O on 2 ML Be/Ni(111) under -3% strain
functional: r²SCAN (our DFT code, free layers: 2, k points: 12, layers: 4)
E_ads(O) at 1/4 ML: -4.45 eV
incremental adsorption energy of O from 1/4 to 1/2 ML coverage: -4.87 eV

atomic oxygen on the Re monolayer supported on Ni/Pd(111) at a strain of -4.9%
functional: r²SCAN (our DFT code)
E_ads(O) at 1/4 ML: -3.16 eV
incremental adsorption energy of O from 1/4 to 1/2 ML coverage: -3.10 eV
O adsorption energy (θ = 1/2 → 1 ML): -2.89 eV
vertical vibrational frequency of oxygen at a coverage of 1/4 monolayer: 564 cm-1

B for Si in plane 3 (site 1, with 4 Si as neighbours) at a contact of amorphous Ti0.50Si0.50 on Si, sample 25
functional: a tunnelling model on r²SCAN (VASP, relaxed)
decimal logarithm of the specific contact resistivity in ohm cm²: -9.16

oxygen adlayer on Zr(0001)
functional: r²SCAN (VASP, four layers)
E_ads(O) at 1/4 ML: -6.30 eV
incremental adsorption energy of O from 1/4 to 1/2 ML coverage: -6.13 eV
O adsorption energy (θ = 1/2 → 1 ML): -5.44 eV
work function change at 1/4 ML: -0.23 eV

oxygen on the (0001) face of ruthenium after a 100-langmuir dose of O2 at 300 K
functional: PET-MAD (a learned potential)
adsorption energy of the last-adsorbed oxygen atoms: -2.10 eV
mean adsorption energy of oxygen: -3.04 eV

oxygen adlayer on Os(0001)
functional: RPA (VASP)
E_ads(O) at 1/4 ML: -2.46 eV
incremental adsorption energy of O from 1/4 to 1/2 ML coverage: -2.20 eV
O adsorption energy (θ = 1/2 → 1 ML): -1.44 eV

P hopping along Si³⁺-CH2(for O)-Si⁴⁺ at a Si(001)/SiO2 interface, model B (across 10: Si-O-Si 138°)
functional: PET-MAD (a learned potential)
reaction energy of the hop: -0.138 eV
migration barrier: 0.309 eV

O hopping along Si⁰-Ge(for Si²⁺)-CH2(for O) at a Si(001)/SiO2 interface, model A (entry 10: Si-Si 2.37 Å, Si-O-Si 138°)
functional: PET-MAD (a learned potential)
reaction energy of the hop: 1.32 eV
migration barrier: 3.61 eV